Computed values

Compound, Space group, Case, Functional, Remark, Result
gaseous AsCl2(NiPr2), -, name: dichloro(diisopropylamino)arsine, G0W0@ωB97X-D3(BJ)//ωB97X-D3(BJ), not checked against measurements, "electron binding energy of occupied level 27, numbered downward from the highest with degenerate levels taken together 28.4 eV"
α-cristobalite SiO₂(101) surface with 4.9 single silanol groups/nm², -, "reaction O-Si(SiCl3)Cl2* + H2O + NH3 → O-Si(SiCl3)Cl(OH)* + NH3·HCl (co-reactant's ligand exchange; following O-H* + Si2Cl6 → O-Si(SiCl3)Cl2* + HCl; the grafted Si is bonded to one O of the surface; SiCl3 = trichlorosilyl), 1.63 nm² cell", RPBE//r²SCAN+rVV10, not checked against measurements, "E_ads of both molecules co-adsorbed before reaction, negative when bound -0.68 eV; energy of the adsorbed products relative to the separated reactants, prior to desorption -1.15 eV"
"Si₃H₈* → SiH₃SiHSiH₃* + H* on NbSi₂(10-12), Si-terminated, 7.8 CH₃O nm⁻² precoverage", -, 1.53 nm² cell, r²SCAN+rVV10//rev-vdW-DF2, "the same calculation in rev-vdW-DF2 missed its lab check on clean surfaces' barriers; the surface itself rearranges; the barrier may be too low, as DFT didn't follow the whole path", TS energy vs. gas-phase reactant 1.72 eV
SiF₂CH₃ on Si/Ti-terminated Ti₅Si₃(0001), -, -, optB88-vdW//rev-vdW-DF2, the same calculation in rev-vdW-DF2 missed its lab check; the program warned about an electronic state, formation energy w.r.t. CH₄(g) + SiH₄(g) + HF(g) + H₂(g) -4.24 eV
"Cl₂/monoclinic HfO₂(001) adsorption system, bare surface", -, "coverage 0.95 per nm², reacted: split into Cl (on Hf) and Cl (on O), 1 Cl-Cl bond opened", ωB97M-V//r²SCAN+rVV10, "not checked against measurements; the surface is metastable, as it has a lower form; other products may be lower", energy change on reactive adsorption of the gas-phase molecule (negative if exothermic) -2.31 eV
otherwise H-covered Si(111), -, "reaction Si3H8(g) → SiH(SiH3)2* + H* (dissociative adsorption) at two neighbouring top atoms (bare Si and bare Si), 1.15 nm² cell", rev-vdW-DF2//r²SCAN+rVV10, r2SCAN+rVV10 missed its lab check on barriers; a lower path may exist, "activation energy with respect to the adsorbed reactant 0.12 eV; ΔE‡ measured from the infinitely separated reactants -0.54 eV; activation energy for the back reaction 2.19 eV; Ea,overall (largest energy increase from any state to a later one) 0.12 eV"
TiN, Fm-3m, "cleavage through a sheet of Mo on Ti sites in the (100) plane, 2.79 Mo per nm² or 1 per 4 primitive cells of the plane, neutral cell, cut between atomic planes 2.12 Å apart, with Ti and N outermost on both sides, with Mo in the crystal before cleaving", r2SCAN meta-GGA, -, partial charge on molybdenum from Bader analysis 1.44 e; nearest Mo–N separation 2.167 Å; out-of-plane expansion at the sheet 0.04 Å
GaS, P63/mmc, "β-GaS-type structure, in tension along [0001], other stresses relaxed", r²SCAN+rVV10, -, σ_true at 1% tensile strain 0.42 GPa; σ_true at 1.75% tensile strain 0.57 GPa; σ_true at 2.5% tensile strain 0.62 GPa; σ_true at 3.8% tensile strain 1.01 GPa